First-principles data

a-GaZnO (Ga:Zn = 5:1), Ga atom (neighbours O at 1.82, 1.83 and 1.89 Å; nearest metal Ga at 2.72 Å; 1.71 Å from the defect) with the most spin in its sphere at an O vacancy (charge +1; the missing O was bonded to 3 Ga; nearest metals Ga at 1.6 Å, Ga at 1.7 Å, Ga at 2.6 Å, Ga at 3.3 Å and Ga at 3.4 Å) by LAK on r2SCAN geometries (remark: not checked against measurements; a learned potential made the glass; the structure isn't a minimum in HSE06; the isotropic part lacks core polarization; this form is never the stable one in HSE06) => ⁶⁹Ga isotropic HFC constant 921 MHz, ⁶⁹Ga principal hyperfine coupling (smallest in magnitude) 858 MHz, principal ⁶⁹Ga hyperfine coupling constant of intermediate magnitude 860 MHz, principal value of A(⁶⁹Ga) with the largest magnitude 1047 MHz
am-InGaZnO4, Ga atom (neighbours O at 1.81, 1.81 and 1.86 Å; nearest metal Ga at 3.16 Å; 1.88 Å from the defect) with the most spin in its sphere at an O vacancy (charge +1; the missing O was bonded to 2 In and 1 Ga; nearest metals In at 1.7 Å, Ga at 1.9 Å, In at 2.3 Å, Ga at 3.7 Å and Ga at 3.7 Å) by DFT (r2SCAN) (remark: not checked against measurements; a learned potential made the glass; this method's Ga and In couplings were 30 to 70% too small in two measured radicals; the isotropic part lacks core polarization; this form is never the stable one in HSE06) => ⁶⁹Ga isotropic HFC constant 825 MHz, ⁶⁹Ga principal hyperfine coupling (smallest in magnitude) 777 MHz, principal ⁶⁹Ga hyperfine coupling constant of intermediate magnitude 778 MHz, principal value of A(⁶⁹Ga) with the largest magnitude 919 MHz
a-GaZnO (Ga:Zn = 1:1), Ga atom (neighbours O at 1.86, 1.92 and 1.93 Å; nearest metal Zn at 2.87 Å; 1.84 Å from the defect) with the most spin in its sphere at an O vacancy holding one H (charge 0; as H on metal; the missing O was bonded to 2 Ga and 2 Zn; nearest metals Ga at 1.8 Å, Ga at 1.8 Å, Zn at 2.3 Å, Zn at 2.3 Å and Zn at 3.5 Å) by LAK on r2SCAN geometries (remark: not checked against measurements; a learned potential made the glass; the isotropic part lacks core polarization; this form is never the stable one in HSE06) => ⁶⁹Ga isotropic HFC constant 3082 MHz, ⁶⁹Ga principal hyperfine coupling (smallest in magnitude) 3012 MHz, principal ⁶⁹Ga hyperfine coupling constant of intermediate magnitude 3014 MHz, principal value of A(⁶⁹Ga) with the largest magnitude 3222 MHz
amorphous Ga2O3, Ga atom (neighbours O at 1.82, 1.83, 1.86 and 1.89 Å; nearest metal Ga at 2.96 Å; 2.49 Å from the defect) at interstitial H (charge 0; as H on metal; nearest metals Ga at 1.8 Å, Ga at 2.5 Å, Ga at 2.5 Å, Ga at 2.8 Å and Ga at 3.0 Å) by HSE06 on r2SCAN geometries (remark: a learned potential made the glass; this method's Ga and In couplings were 30 to 70% too small in two measured radicals; the isotropic part lacks core polarization; this form is never the stable one in HSE06) => ⁶⁹Ga isotropic HFC constant -66.8 MHz, ⁶⁹Ga principal hyperfine coupling (smallest in magnitude) -64.5 MHz, principal ⁶⁹Ga hyperfine coupling constant of intermediate magnitude -66.3 MHz, principal value of A(⁶⁹Ga) with the largest magnitude -69.8 MHz